Calculated properties

[r²SCAN] CsRbCaH4 [I4mm] (remark: without LO-TO splitting): highest phonon wavenumber at q = 0 (without LO–TO splitting) = 1095 cm⁻¹
[GGA-PBEsol] tetragonal TaCu₆Al [P4/mmm] (remark: without LO-TO splitting): highest phonon wavenumber at q = 0 (without LO–TO splitting) = 302 cm⁻¹
[PET-OMAD-S (machine-learned potential)] tetragonal LaAgOS [P4/nmm] (remark: without LO-TO splitting): highest phonon wavenumber at q = 0 (without LO–TO splitting) = 394 cm⁻¹
[SevenNet-0 (machine-learned potential)] MgBi2HfO6 [R3], +3% shear strain between [11-20] and [0001] (remark: without LO-TO splitting): highest phonon wavenumber at q = 0 (without LO–TO splitting) = 659 cm⁻¹
[r²SCAN] Ni3TeO6-type ScSbMn₂O₆ (remark: not the ground state; without LO-TO splitting): highest phonon wavenumber at q = 0 (without LO–TO splitting) = 712 cm⁻¹
[HSE06+D3(BJ)] orthorhombic Sc₄Se₃SCl₄ [Fmm2] (remark: without LO-TO splitting): highest phonon wavenumber at q = 0 (without LO–TO splitting) = 342 cm⁻¹
[HSE] cubic VRhSb [F4̄3m], at a pressure of 2.5 GPa (remark: doubtful: the cells may be in different spin or electronic states, so their differences needn't come from the stated change; without LO-TO splitting): highest phonon wavenumber at q = 0 (without LO–TO splitting) = 200 cm⁻¹
[SevenNet-l3i5 (machine-learned potential)] BaInZn2Ge [Imm2] (remark: without LO-TO splitting): highest phonon wavenumber at q = 0 (without LO–TO splitting) = 157 cm⁻¹